Calculated properties

PET-OMat-S (machine-learned potential) run on Sc5PBi4 [Immm] finished: lowest zone-center optical phonon frequency (negative if imaginary) = 35.33 cm⁻¹
r2SCAN meta-GGA run on CdPbO3 [R-3] finished: formation energy = -1.1 eV per atom